Q: What does DFT-PBEsol give for Nb substituting for V in TiV2Si6 (C222) (1 in 8)?
A: The D(E) averaged from about 0.4 eV below to about 0.4 eV above EF is 0.369 states/eV per atom.

Task: estimate the DFT-HSE06 result for SrIr2In2 (I4/mmm).
Answer: D(E) averaged from about 0.4 eV below to about 0.4 eV above EF 0.398 states/eV per atom

Task: estimate the DFT-PBEsol result for a substitutional gold impurity at the palladium site (site 2 of 2) in orthorhombic Pd2Al (No. 62) (1 of 16 replaced).
Answer: D(E) averaged from about 0.4 eV below to about 0.4 eV above EF 0.345 states/eV per atom

Q: What does DFT-r2SCAN give for a substitutional aluminum impurity at the chromium site in hexagonal Cr2MoVN4 (No. 187) (12.5% Al doping) (remark: doubtful: the cells may be in different spin or electronic states, so their differences needn't come from the stated change)?
A: The D(E) averaged from about 0.4 eV below to about 0.4 eV above EF is 0.375 states/eV per atom and the total spin magnetic moment of the cell is 14.04 μ_B.

Q: What does r2SCAN+D3(BJ) give for Ta3NbSeS11 (Pm)?
A: The D(E) averaged from about 0.4 eV below to about 0.4 eV above EF is 0.208 states/eV per atom and the mixing energy relative to Ta4SeS11 and Nb4SeS11 in the Pm structure is -0.191 meV per atom.

Q: What does DFT-HSE06 give for a substitutional hafnium impurity at the lanthanum site in orthorhombic LaPd4Al (No. 65) (1 of 6 replaced)?
A: The D(E) averaged from about 0.4 eV below to about 0.4 eV above EF is 0.322 states/eV per atom.

Task: estimate the r2SCAN+SOC result for tetragonal Ca5LaAg4Ga2 (No. 107) (well-separated dopants).
Answer: D(E) averaged from about 0.4 eV below to about 0.4 eV above EF 0.626 states/eV per atom

Q: What does DFT-r2SCAN give for a neutral interstitial oxygen atom in tetragonal La2Pd3AuAs4 (No. 115) (supercell of 30 atoms)?
A: The D(E) averaged from about 0.4 eV below to about 0.4 eV above EF is 0.325 states/eV per atom.

Task: estimate the SCAN result for tetragonal NbWMo2Si8 (No. 139).
Answer: D(E) averaged from about 0.4 eV below to about 0.4 eV above EF 0.221 states/eV per atom

Q: What does DFT-HSE06 give for neutral antisite sulfur on the tin sublattice in tetragonal SnSTe (No. 109) (supercell of 24 atoms)?
A: The D(E) averaged from about 0.4 eV below to about 0.4 eV above EF is 0.142 states/eV per atom.

Q: What does DFT-r2SCAN give for a neutral phosphorus self-interstitial in monoclinic La3PSe2 (No. 12) (supercell of 36 atoms)?
A: The D(E) averaged from about 0.4 eV below to about 0.4 eV above EF is 0.427 states/eV per atom.

Q: What does DFT-PBEsol give for a neutral indium vacancy (next to 2 As and 2 P) in orthorhombic In5N2PAs2 (No. 44) (supercell of 30 atoms)?
A: The D(E) averaged from about 0.4 eV below to about 0.4 eV above EF is 0.271 states/eV per atom.

Q: What does DFT-PBEsol give for cubic SrPd4Ag (No. 216)?
A: The D(E) averaged from about 0.4 eV below to about 0.4 eV above EF is 0.605 states/eV per atom.

Q: What does DFT-r2SCAN give for neutral antisite aluminum on the tin sublattice in tetragonal Sc6AlSn (No. 123) (supercell of 32 atoms)?
A: The D(E) averaged from about 0.4 eV below to about 0.4 eV above EF is 1.389 states/eV per atom.

Q: What does r2SCAN+rVV10 give for a substitutional osmium impurity at the ruthenium site (site 2 of 2) in rhombohedral Mg3RuO6 (No. 148) (1 of 4 replaced)?
A: The D(E) averaged from about 0.4 eV below to about 0.4 eV above EF is 0.205 states/eV per atom, the spin polarization near EF is 91.16 %, the total spin magnetic moment of the cell is 8 μ_B and the highest spin moment of any atom is 1.663 μ_B.

Task: estimate the r2SCAN+SOC result for a neutral phosphorus vacancy (next to 5 Re) in triclinic Re3P4 (No. 2) (supercell of 35 atoms).
Answer: D(E) averaged from about 0.4 eV below to about 0.4 eV above EF 0.412 states/eV per atom

Q: What does DFT-PBEsol give for monoclinic Hf2CoSb (No. 11)?
A: The D(E) averaged from about 0.4 eV below to about 0.4 eV above EF is 0.697 states/eV per atom.

Task: estimate the AM05 result for a neutral S interstitial in Cu3PS4 (P-43m) (32-atom cell).
Answer: D(E) averaged from about 0.4 eV below to about 0.4 eV above EF 0.373 states/eV per atom

Task: estimate the DFT-HSE06 result for a neutral hafnium vacancy (site 1 of 4) in orthorhombic Hf6Zr2CN7 (No. 47) (supercell of 32 atoms).
Answer: D(E) averaged from about 0.4 eV below to about 0.4 eV above EF 0.210 states/eV per atom

Q: What does DFT-HSE06 give for a substitutional zinc impurity at the silicon site in monoclinic V3Si (No. 5) (1 of 8 replaced) (remark: doubtful: the cells may differ in a second way, such as a distortion that only some of them made, so their differences needn't come from the stated change)?
A: The D(E) averaged from about 0.4 eV below to about 0.4 eV above EF is 0.525 states/eV per atom.

Task: estimate the DFT-PBEsol result for a substitutional iron impurity at the aluminum site (site 2 of 2) in D022 NbAl3 (1 of 27 replaced).
Answer: D(E) averaged from about 0.4 eV below to about 0.4 eV above EF 0.308 states/eV per atom, spin polarization near EF -19.51 %, total spin magnetic moment of the cell 3.634 μ_B and highest spin moment of any atom 2.507 μ_B

Task: estimate the DFT-HSE06 result for Mo substituting for V in A15 V3Pd (Pm-3n) (4.17% Mo).
Answer: D(E) averaged from about 0.4 eV below to about 0.4 eV above EF 0.860 states/eV per atom

Task: estimate the DFT-PBEsol result for a neutral Sb interstitial in Y6Bi2Sb3Te (C2/m) (36-atom cell).
Answer: D(E) averaged from about 0.4 eV below to about 0.4 eV above EF 0.269 states/eV per atom

Task: estimate the DFT-HSE06 result for ScRu2Ge2 (I4/mmm).
Answer: D(E) averaged from about 0.4 eV below to about 0.4 eV above EF 0.347 states/eV per atom, Voigt–Reuss–Hill shear modulus 54.35 GPa, E_VRH 146.6 GPa, c11 249.3 GPa, c12 132.0 GPa and c13 111.2 GPa

Task: estimate the r2SCAN+SOC result for a neutral Zn interstitial in MgLa2Zn3Al4 (P-4m2) (30-atom cell).
Answer: D(E) averaged from about 0.4 eV below to about 0.4 eV above EF 0.283 states/eV per atom

Task: estimate the DFT-HSE06 result for a substitutional nitrogen impurity at the oxygen site (site 2 of 2) in monoclinic LiRuO3 (No. 12) (5.56% N doping).
Answer: D(E) averaged from about 0.4 eV below to about 0.4 eV above EF 0.111 states/eV per atom

Task: estimate the DFT (LDA) result for monoclinic Y3Zn2Ga4 (No. 12).
Answer: D(E) averaged from about 0.4 eV below to about 0.4 eV above EF 0.503 states/eV per atom

Task: estimate the WC result for a neutral Mo-on-Nb antisite in Nb2MoCu (P4/mmm) (32-atom cell).
Answer: D(E) averaged from about 0.4 eV below to about 0.4 eV above EF 0.759 states/eV per atom

Q: What does DFT-r2SCAN give for a substitutional silicon impurity at the aluminum site (next to 2 Al and 10 Ni) in orthorhombic Ni13Al3 (No. 38) (1 of 6 replaced)?
A: The D(E) averaged from about 0.4 eV below to about 0.4 eV above EF is 1.016 states/eV per atom, the spin polarization near EF is -52.99 %, the total spin magnetic moment of the cell is 11.44 μ_B and the highest spin moment of any atom is 0.530 μ_B.

Task: estimate the rVV10 result for TaNbVWTe8 (Cm).
Answer: D(E) averaged from about 0.4 eV below to about 0.4 eV above EF 0.549 states/eV per atom, spin polarization near EF -8.77 %, highest spin moment of any atom 1.225 μ_B and mixing energy relative to TaNb2WTe8 and TaV2WTe8 in the Imm2 structure 3.203 meV per atom

Q: What does r2SCAN+SOC give for a substitutional cadmium impurity at the niobium site in cubic Nb3Ir (No. 223) (1 of 24 replaced)?
A: The D(E) averaged from about 0.4 eV below to about 0.4 eV above EF is 0.646 states/eV per atom.

Q: What does MGGAC give for Ru substituting for Co in Fe6Co2PdNi3 (P2/m) (1 in 4)?
A: The D(E) averaged from about 0.4 eV below to about 0.4 eV above EF is 0.757 states/eV per atom, the spin polarization near EF is -55.70 %, the total spin magnetic moment of the cell is 44.87 μ_B and the highest spin moment of any atom is 2.980 μ_B.